Simulation summary

We ran RPBE//rev-vdW-DF2 on the reaction Ni(CH2CHCH2)Cp(g) → Ni(s) + 11/2 C(s) + 5/2 CH4(g) (remark: this method missed its lab check, putting depositions too far uphill) and found that its electronic reaction energy is -3.59 eV, its reaction free energy with each gas at 1 bar (200 °C) is -4.31 eV, its reaction free energy with each gas at 1 bar (300 °C) is -4.45 eV and its reaction free energy with each gas at 1 bar (400 °C) is -4.57 eV.
When the reaction 2 NiCp2(g) + 3 Al(C2H5)3(g) → Ni2Al3(s) + 4 CpH(g) + 9 C2H4(g) + 5/2 H2(g) is calculated with optB88-vdW//rev-vdW-DF2 (remark: this method missed its lab check, putting depositions too far uphill), the electronic reaction energy is 3.17 eV, the reaction free energy with each gas at 1 bar (200 °C) is -4.33 eV, the reaction free energy with each gas at 1 bar (300 °C) is -5.69 eV and the reaction free energy with each gas at 1 bar (400 °C) is -7.03 eV.
When the reaction Ir(hfac)(CO)2(g) + 9/2 CH3CH2OH(g) → Ir(s) + 9/2 CH3CHO(g) + 3/2 C2H2(g) + 4 CO(g) + 1/2 H2(g) + 6 HF(g) (hfac: hexafluoroacetylacetonate) is calculated with r²SCAN+rVV10//rev-vdW-DF2 (remark: this method missed its lab check, putting depositions too far uphill), the electronic reaction energy is 8.75 eV, the reaction free energy with each gas at 1 bar (200 °C) is -0.53 eV, the reaction free energy with each gas at 1 bar (300 °C) is -2.22 eV and the reaction free energy with each gas at 1 bar (400 °C) is -3.92 eV.
We ran optB88-vdW//rev-vdW-DF2 on the reaction Co(EtCp)2(g) + AlCl3(g) + 13/2 H2(g) → CoAl(s) + 7 C2H4(g) + 3 HCl(g) (remark: this method missed its lab check, putting depositions too far uphill) and found that its electronic reaction energy is 3.78 eV, its reaction free energy with each gas at 1 bar (200 °C) is 2.37 eV, its reaction free energy with each gas at 1 bar (300 °C) is 1.96 eV and its reaction free energy with each gas at 1 bar (400 °C) is 1.58 eV.
We ran r²SCAN+rVV10//rev-vdW-DF2 on the reaction Co(iPr-dad)2(g) + 2/3 Si3H8(g) → CoSi2(s) + 2 iPr-dad(g) + 8/3 H2(g) (iPr-dad: 1,4-diisopropyl-1,4-diazabutadiene) (remark: this method missed its lab check, putting depositions too far uphill) and found that its electronic reaction energy is -0.80 eV, its reaction free energy with each gas at 1 bar (200 °C) is -2.77 eV, its reaction free energy with each gas at 1 bar (300 °C) is -3.15 eV and its reaction free energy with each gas at 1 bar (400 °C) is -3.52 eV.
We ran optB88-vdW//rev-vdW-DF2 on the reaction Cu(hfac)(cod)(g) + 3 Al(CH3)3(g) → CuAl2(s) + Al(hfac)(CH3)2(g) + cod(g) + 7/3 CH3CCH(g) + 35/6 H2(g) (cod: 1,5-cyclooctadiene, hfac: hexafluoroacetylacetonate) (remark: this method missed its lab check, putting depositions too far uphill) and found that its electronic reaction energy is 4.38 eV, its reaction free energy with each gas at 1 bar (200 °C) is 0.28 eV, its reaction free energy with each gas at 1 bar (300 °C) is -0.38 eV and its reaction free energy with each gas at 1 bar (400 °C) is -1.04 eV.
We ran r²SCAN+rVV10//rev-vdW-DF2 on the reaction Hf(CH3)2Cp2(g) + 1/2 Si2H6(g) → HfSi(s) + 2 CpH(g) + 1/2 C2H4(g) + 1/2 H2(g) + CH4(g) (remark: this method missed its lab check, putting depositions too far uphill) and found that its electronic reaction energy is 0.62 eV, its reaction free energy with each gas at 1 bar (200 °C) is -0.91 eV, its reaction free energy with each gas at 1 bar (300 °C) is -1.23 eV and its reaction free energy with each gas at 1 bar (400 °C) is -1.54 eV.
When the reaction 7/2 [AlCl3]2(g) + ZrF4(g) + 21/2 H2(g) → ZrAl3(s) + 4 AlF(g) + 21 HCl(g) is calculated with optB88-vdW//rev-vdW-DF2 (remark: this method missed its lab check, putting depositions too far uphill), the electronic reaction energy is 31.63 eV, the reaction free energy with each gas at 1 bar (200 °C) is 24.18 eV, the reaction free energy with each gas at 1 bar (300 °C) is 22.67 eV and the reaction free energy with each gas at 1 bar (400 °C) is 21.19 eV.